Computed values

reaction TiCl4* + H* → TiCl3* + HCl* on Al-terminated γ-TiAl(110) precovered with 8.8 H per nm², 1.37 nm² of surface per periodic cell | optB88-vdW//rev-vdW-DF2 (remark: the same calculation in rev-vdW-DF2 missed its lab check on clean surfaces' barriers; the barrier may be too high, as the path starts above the reactants' lowest state; the layer rearranges into a higher form than its reference, and a lower one may exist; only an estimate, as no saddle converged) | ΔE‡ from the separately adsorbed reactants 2.59 eV | transition-state energy relative to that on the clean surface, both referenced to the gas phase 0.50 eV
substitutional C at the O site with added H near the interface between amorphous Al₂O₃ and bixbyite In₂O₃(001), 0.4 Å into the a-Al₂O₃ from interface 1 | HSE06 hybrid DFT (remark: one site in one model; shallow levels aren't counted; the passivant doesn't stay bonded at the defect; a nearby site is lower; a lower state of another sort isn't counted; includes a wider rearrangement of the stack; its depth differs with its charge) | ground-state defect charge q for εF at the valence-band maximum of In₂O₃ (bixbyite) 7 e | stable defect charge at EF − E_VBM = Eg in bixbyite In₂O₃ 5 e
RuCl2(CO)2 adsorbed on Al/Ru-terminated RuAl(110) | rev-vdW-DF2 | minimum adsorbate–surface Ru–Al distance 2.50 angstrom | shortest bond between an Ru atom of the adsorbate and an Ru atom of the surface 2.70 angstrom | minimum adsorbate–surface C–Ru distance 2.10 angstrom | minimum adsorbate–surface C–Al distance 2.31 angstrom | minimum adsorbate–surface O–Ru distance 2.29 angstrom | minimum adsorbate–surface Cl–Ru distance 2.48 angstrom
amorphous In-Zn oxide (In:Zn = 2:1), O atom (neighbours Zn at 1.94 Å (which has 4 O), In at 2.11 Å (6 O), In at 2.15 Å (5 O)), defect-free, quenched sample 3, 1 eV broadening, energy scale calibrated to ZnO's measured peak | r2SCAN with half a core hole (remark: such values missed their lab check; a learned potential made the glass) | O K-edge absorption onset at a cross section of 0.25 Mb 530.83 eV | normalized first moment of the O K-edge XAS spectrum over 528–548 eV 538.33 eV | photon energy of the 1st of 2 absorption maxima at the oxygen K edge 533.3 eV | position of the 2nd of 2 oxygen K-edge absorption peaks 537.6 eV
amorphous SiO2 with 4.1 F per nm², etch step (*O)SiF3 + *Si-F → *O-*Si + SiF4(g), where the two that stay were already bonded before the step (SiF4 leaving, with a neighbour's F; once the site has reacted with 1 HF), at the Si that starts bonded to F at 1.56, F at 1.57, F at 1.57 and O at 1.61 Å, whose 1.61 Å bond breaks, 1.45 nm² cell | r2SCAN+rVV10 (remark: this method missed its lab check on barriers; one patch of a glass that a learned potential made; one site of one small amorphous model; the products lie above the transition state; the saddle covers only part of the step; the saddle may be that of another motion; the surface is metastable, as it has a lower form) | E_act 2.87 eV | overall energy barrier (largest increase from any state to a subsequent one, including desorption) 3.36 eV
wurtzite ZnO in P63mc, Ag on Zn's site next to Mg on Zn's site, charge +1, spin 1, about C1 symmetry, nucleus: O with 3 Zn at 2.02 to 2.03 Å and 1 Ag at 2.13 Å, 2.13 Å from the atom with the most spin, mean of 2 alike | HSE06 hybrid DFT | principal component of A(¹⁷O) with the smallest absolute value 4.38 MHz | ¹⁷O principal hyperfine coupling constant (middle by magnitude) 7.42 MHz | largest-magnitude principal value of the ¹⁷O hyperfine tensor -90.3 MHz | core contribution to the ¹⁷O Fermi contact term 28.9 MHz
Si(001)–Si₂N₂O interface, O atom (bonded to 2 Si at 1.58 to 1.61 Å with an angle of 147°; 3.0 Å from the defect's centre; 2.6 Å into the amorphous Si2N2O from the interface) at a Si dangling bond (backed by two N and one O) with added F (charge 0; 3.2 Å into the amorphous Si2N2O from the interface) in a stack | PBEsol ΔSCF on HSE06 geometries (remark: atoms' shifts narrowly missed their lab check; one small model of the interface) | O 1s core-level shift (CLS) referenced to the same atom in the defect-free cell -0.19 eV | O 1s binding-energy shift excluding final-state screening, vs. the same atom with no defect -0.28 eV | final-state relaxation contribution to the O 1s BE shift vs. the same atom with no defect 0.09 eV
clean hexagonal 4H-SiC(112̄0), Br atom (bonded to Si of the surface) of reacted HBr (split into Br (on Si) and H (on C)), adsorbate coverage of 0.93 per nm² | HSE06 ΔSCF on r2SCAN+rVV10 geometries (remark: not checked against measurements; other products may be lower) | Br 3d5/2 core-level shift (CLS) from the line of Br bound to H in gas-phase HBr -3.23 eV
a-GaZnO (Ga:Zn = 2:1), O atom (bonded to 3 Ga at 1.84 to 1.96 Å), pristine, quenched model 8 | LAK on r2SCAN geometries (remark: such values missed their lab check; a learned potential made the glass) | ¹⁷O quadrupolar coupling constant C_Q 4.37 MHz
HfZrO₄ in Pc, no. 7, Hf vacancy, μ_tot(q = -2) = 0 μB, μ_tot(q = -3) = 1 μB, q = -3 in a metastable atomic configuration | HISS (remark: a lower electronic state was found; one charge is never the lowest (negative U); one vibration describes it poorly; the host also self-traps holes; such barriers missed their lab check, and real ones can be far lower) | classical h⁺ capture barrier (CCD curve crossing, q_initial = -3) 0.53 eV
ferroelectric orthorhombic HfO₂, Ti at the Hf position complexed with an O vacancy, charge -2, spin 1, on the O site with 4 Hf at a mean 2.18 Å, about C1 symmetry, nucleus: O with 3 Hf at 2.02 to 2.15 Å, 3.5 Å from the atom with the most spin | r2SCAN on HSE06 geometries (remark: the electron may be partly the host's own; in a test radical the isotropic part was over 25% off the all-electron value) | isotropic ¹⁷O HFCC -4.44 MHz | anisotropic ¹⁷O hyperfine coupling constant b (A∥ = a + 2b) -1.11 MHz
clean (001) face of TiSi₂ in the C54 structure, Si atom (in C3H9Si; bonded to 3 C, and to Si and Ti of the surface) of reacted SiMe3(OMe) (split into C3H9Si (on Si and Ti) and CH3O (on Ti)), adsorbate coverage of 0.64 per nm² | r2SCAN on r2SCAN+rVV10 geometries (remark: the thin slab distorts; the surface is metastable, as it has a lower form; other products may be lower) | ground-state partial charge on Si from Bader analysis 1.92 e | net Bader charge of the core-ionized silicon atom, core-hole charge included 0.98 e | extra electrons in the adsorbate's Bader volumes with the core hole relative to the ground state (overestimate of charge transfer) 0.93
MoP in P6̄m2, no. 187, Os interstitial migration | RPBE on r2SCAN geometries (remark: not checked against measurements) | migration barrier within the (001) plane 1.27 eV | activation energy for migration in three dimensions 1.60 eV | highest saddle-point energy along the Os diffusion path relative to bulk Os 7.64 eV
adsorbate-free amorphous Al₂O₃, etch step *AlCl2 + HCl(g) → *AlCl2-Cl + H (on 1 O) (HCl splitting its H-Cl bond; once the site has reacted with 2 HCl), at a site with one Al that starts bonded to O at 1.84, O at 1.87, O at 1.90, Cl at 2.12 and Cl at 2.39 Å, 1.11 nm² cell | HSE06-D3(BJ)//r2SCAN+rVV10 (remark: not checked against measurements; one patch of a glass that a learned potential made) | energy of adsorption before reaction (negative = favourable) -0.72 eV | energy of reaction (infinitely separated reactants to product) -0.73 eV
bare monoclinic ZrO2(-111), one impact of a neutral 25 eV Ar atom, incident along the normal, on a line that passes 0.79 Å from O 1.2 Å below the top and 1.61 Å from Zr 1.2 Å below the top, slab at 0 K, depths below the host's highest atom, negative above it | r2SCAN molecular dynamics (remark: one trajectory, not a mean) | E_kin of the projectile at 1.2 fs 25.03 eV | E_kin of the projectile at 7.1 fs 25.05 eV | E_kin of the projectile at 13 fs 24.89 eV | E_kin of the projectile at 18.9 fs 23.65 eV | E_kin of the projectile at 25 fs 18.08 eV | E_kin of the projectile at 31.7 fs 7.37 eV
a-InGaO (In:Ga = 1:5), 13 O atoms (those within 4 Å of the defect) at an O vacancy (charge 0; the missing O was bonded to 4 Ga; nearest metals Ga at 1.5 Å, Ga at 2.0 Å, Ga at 2.3 Å, Ga at 2.4 Å and Ga at 3.3 Å) | r2SCAN meta-GGA (remark: not checked against measurements; a learned potential made the glass) | average O 1s XPS binding-energy shift (initial-state approximation, referenced to the same atoms without the defect) -0.02 eV